First-principles data

Task: estimate the PET-OMat-S (machine-learned potential) result for AlMg2Zn (P63/mmc, No. 194).
Answer: isotropic shear modulus μ (Hill approximation) 16.79 GPa, Young's modulus (Voigt–Reuss–Hill average) 45.21 GPa, elastic stiffness constant C11 78.16 GPa, elastic stiffness constant C12 54.37 GPa, elastic stiffness constant C13 27.80 GPa and elastic stiffness constant C33 71.15 GPa

Task: estimate the r2SCAN result for SnSi2 (C2/m).
Answer: isotropic shear modulus μ (Hill approximation) 49.75 GPa, Young's modulus (Voigt–Reuss–Hill average) 121.8 GPa, ν (Hill average) 0.224, estimated Vickers hardness (empirical correlation) 7.512 GPa and aggregate compressional wave velocity VP 5.941 km s⁻¹

Task: estimate the PBEsol result for Mg3Zn3HfO8 (C2/m).
Answer: isotropic shear modulus μ (Hill approximation) 71.64 GPa, Young's modulus (Voigt–Reuss–Hill average) 183.6 GPa, ν (Hill average) 0.282, aggregate compressional wave velocity VP 6.251 km s⁻¹ and transverse wave speed cT in a polycrystalline solid 3.446 km s⁻¹

Q: What does PET-OMAD-S (machine-learned potential) give for Si4Ta2TiV (Pmm2, No. 25)?
A: The isotropic shear modulus μ (Hill approximation) is 63.80 GPa, the Young's modulus (Voigt–Reuss–Hill average) is 170.3 GPa, the ν (Hill average) is 0.335, the aggregate compressional wave velocity VP is 5.630 km s⁻¹, the transverse wave speed cT in a polycrystalline solid is 2.805 km s⁻¹ and the Debye characteristic temperature from elastic data is 382.8 K.

Q: What does SevenNet-l3i5 (machine-learned potential) give for Lu4O4HF3 (Pm)?
A: The isotropic shear modulus μ (Hill approximation) is 60.96 GPa, the Young's modulus (Voigt–Reuss–Hill average) is 159.4 GPa, the ω_max(Γ) of the simulation cell is 1046 cm⁻¹, the E_mix (ref. LuOH and LuOF, both R-3m) is 25.73 meV atom⁻¹, the ν (Hill average) is 0.307 and the aggregate compressional wave velocity VP is 4.877 km s⁻¹.

Q: What does MACE-MPA-0 (machine-learned potential) give for FeIr6Ru (Cmmm, No. 65) (remark: not the ground state)?
A: The isotropic shear modulus μ (Hill approximation) is 214.5 GPa, the Young's modulus (Voigt–Reuss–Hill average) is 539.2 GPa, the ω_max(Γ) of the simulation cell is 193.3 cm⁻¹, the E_mix (ref. RuIr3 and FeIr3, both I4/mmm) is 1.595 meV atom⁻¹, the ν (Hill average) is 0.257 and the aggregate compressional wave velocity VP is 5.845 km s⁻¹.

Q: What does PBEsol give for AuCuGaInSe3Te (P1, No. 1)?
A: The isotropic shear modulus μ (Hill approximation) is 20.30 GPa, the Young's modulus (Voigt–Reuss–Hill average) is 54.83 GPa, the ω_max(Γ) of the simulation cell is 232.0 cm⁻¹, the E_mix (ref. AuCuInGaTe4 and AuCuInGaSe4, both I-4) is 8.628 meV atom⁻¹, the ν (Hill average) is 0.350 and the aggregate compressional wave velocity VP is 3.647 km s⁻¹.

Task: estimate the PET-MAD-S 1.6 (machine-learned potential) result for AgBaBiS3 (P21/m, No. 11).
Answer: isotropic shear modulus μ (Hill approximation) 21.45 GPa, Young's modulus (Voigt–Reuss–Hill average) 55.07 GPa, ν (Hill average) 0.283, aggregate compressional wave velocity VP 3.511 km s⁻¹, transverse wave speed cT in a polycrystalline solid 1.930 km s⁻¹ and Debye characteristic temperature from elastic data 215.0 K

Task: estimate the MACE-MPA-0 (machine-learned potential) result for Cs3Rb3Au4I2 (C2/m).
Answer: isotropic shear modulus μ (Hill approximation) 4.95 GPa, Young's modulus (Voigt–Reuss–Hill average) 12.62 GPa, ω_max(Γ) of the simulation cell 88.59 cm⁻¹, E_mix (ref. Cs3Au2I and Rb3Au2I, both Immm) 2.809 meV atom⁻¹, ν (Hill average) 0.274 and aggregate compressional wave velocity VP 1.823 km s⁻¹

Task: estimate the PET-OMat-S (machine-learned potential) result for Pt2SSeTe2 (Pm, No. 6).
Answer: isotropic shear modulus μ (Hill approximation) 30.60 GPa, Young's modulus (Voigt–Reuss–Hill average) 75.55 GPa, ν (Hill average) 0.235, aggregate compressional wave velocity VP 3.107 km s⁻¹, transverse wave speed cT in a polycrystalline solid 1.829 km s⁻¹ and Debye characteristic temperature from elastic data 212.6 K

Q: What does SevenNet-l3i5 (machine-learned potential) give for Bi3SbSi2Zn2 (C2, No. 5)?
A: The isotropic shear modulus μ (Hill approximation) is 11.20 GPa, the Young's modulus (Voigt–Reuss–Hill average) is 30.50 GPa, the ν (Hill average) is 0.362, the aggregate compressional wave velocity VP is 2.890 km s⁻¹, the transverse wave speed cT in a polycrystalline solid is 1.344 km s⁻¹ and the Debye characteristic temperature from elastic data is 142.9 K.

Task: estimate the MACE-MPA-0 (machine-learned potential) result for As4GeSiZn2 (I-4, No. 82).
Answer: isotropic shear modulus μ (Hill approximation) 29.83 GPa, Young's modulus (Voigt–Reuss–Hill average) 78.05 GPa, elastic stiffness constant C11 98.04 GPa, elastic stiffness constant C12 55.80 GPa, elastic stiffness constant C13 54.64 GPa and elastic stiffness constant C33 86.33 GPa

Q: What does PET-OMat-S (machine-learned potential) give for ordered Ni3Sb0.5As0.5 (Cmmm, No. 65)?
A: The isotropic shear modulus μ (Hill approximation) is 29.10 GPa, the Young's modulus (Voigt–Reuss–Hill average) is 82.49 GPa, the ν (Hill average) is 0.417, the aggregate compressional wave velocity VP is 4.699 km s⁻¹, the transverse wave speed cT in a polycrystalline solid is 1.769 km s⁻¹ and the Debye characteristic temperature from elastic data is 259.2 K.

Q: What does PBEsol give for Ba3O9Sc4 (R-3, No. 148)?
A: The isotropic shear modulus μ (Hill approximation) is 66.02 GPa, the Young's modulus (Voigt–Reuss–Hill average) is 169.6 GPa, the ν (Hill average) is 0.284, the aggregate compressional wave velocity VP is 6.362 km s⁻¹ and the transverse wave speed cT in a polycrystalline solid is 3.493 km s⁻¹.

Q: What does r2SCAN give for AlB2N3 (Imm2)?
A: The isotropic shear modulus μ (Hill approximation) is 228.7 GPa, the Young's modulus (Voigt–Reuss–Hill average) is 549.9 GPa, the ν (Hill average) is 0.202, the estimated Vickers hardness (empirical correlation) is 34.53 GPa and the aggregate compressional wave velocity VP is 13.32 km s⁻¹.

Q: What does r2SCAN give for Be2CaP2 (P-3m1, No. 164)?
A: The isotropic shear modulus μ (Hill approximation) is 65.46 GPa, the Young's modulus (Voigt–Reuss–Hill average) is 156.5 GPa, the elastic stiffness constant C11 is 185.2 GPa, the elastic stiffness constant C12 is 32.64 GPa and the elastic stiffness constant C13 is 37.86 GPa.

Q: What does PBEsol give for RbAgS (P-6m2)?
A: The isotropic shear modulus μ (Hill approximation) is 19.33 GPa, the Young's modulus (Voigt–Reuss–Hill average) is 49.39 GPa, the elastic stiffness constant C11 is 89.97 GPa, the elastic stiffness constant C12 is 44.79 GPa and the elastic stiffness constant C13 is 13.58 GPa.

Q: What does PET-OMat-S (machine-learned potential) give for Li2In2SeS3 (C2)?
A: The isotropic shear modulus μ (Hill approximation) is 16.42 GPa, the Young's modulus (Voigt–Reuss–Hill average) is 42.61 GPa, the ω_max(Γ) of the simulation cell is 350.6 cm⁻¹, the ν (Hill average) is 0.297, the aggregate compressional wave velocity VP is 3.982 km s⁻¹ and the transverse wave speed cT in a polycrystalline solid is 2.139 km s⁻¹.

Q: What does HSE06 give for Co2MoSi3 (P-4m2, No. 115)?
A: The isotropic shear modulus μ (Hill approximation) is 114.4 GPa, the Young's modulus (Voigt–Reuss–Hill average) is 292.1 GPa, the elastic stiffness constant C11 is 394.4 GPa, the elastic stiffness constant C12 is 108.2 GPa, the elastic stiffness constant C13 is 145.2 GPa and the elastic stiffness constant C33 is 375.7 GPa.

Q: What does PET-OMat-S (machine-learned potential) give for ZrNbSi2 (P21/m)?
A: The isotropic shear modulus μ (Hill approximation) is 96.34 GPa, the Young's modulus (Voigt–Reuss–Hill average) is 240.8 GPa, the ν (Hill average) is 0.250, the aggregate compressional wave velocity VP is 6.929 km s⁻¹, the transverse wave speed cT in a polycrystalline solid is 4.002 km s⁻¹ and the Debye characteristic temperature from elastic data is 518.7 K.

Q: What does PET-OMat-S (machine-learned potential) give for Al3GaIn2Sr2Zn2 (C2, No. 5)?
A: The isotropic shear modulus μ (Hill approximation) is 25.36 GPa, the Young's modulus (Voigt–Reuss–Hill average) is 63.90 GPa, the ν (Hill average) is 0.260, the aggregate compressional wave velocity VP is 3.994 km s⁻¹, the transverse wave speed cT in a polycrystalline solid is 2.274 km s⁻¹ and the Debye characteristic temperature from elastic data is 263.7 K.

Q: What does EAM (force field) give for ZrTiAu (I4mm) (remark: doubtful: it relaxed to a cell whose proportions differ from the given one's by over 8%)?
A: The isotropic shear modulus μ (Hill approximation) is 25.33 GPa, the Young's modulus (Voigt–Reuss–Hill average) is 70.78 GPa, the elastic stiffness constant C11 is 162.6 GPa, the elastic stiffness constant C12 is 79.46 GPa, the elastic stiffness constant C13 is 107.8 GPa and the elastic stiffness constant C33 is 121.2 GPa.

Task: estimate the PET-MAD-S 1.6 (machine-learned potential) result for CaSe2Sn (P4/mmm, No. 123).
Answer: isotropic shear modulus μ (Hill approximation) 29.36 GPa, Young's modulus (Voigt–Reuss–Hill average) 74.20 GPa, elastic stiffness constant C11 90.16 GPa, elastic stiffness constant C12 45.86 GPa, elastic stiffness constant C13 20.62 GPa and elastic stiffness constant C33 116.5 GPa

Q: What does PET-OMat-S (machine-learned potential) give for WSiGe (P3212)?
A: The isotropic shear modulus μ (Hill approximation) is 105.8 GPa, the Young's modulus (Voigt–Reuss–Hill average) is 267.2 GPa, the elastic stiffness constant C11 is 330.1 GPa, the elastic stiffness constant C12 is 76.74 GPa, the elastic stiffness constant C13 is 142.6 GPa and the elastic stiffness constant C33 is 312.9 GPa.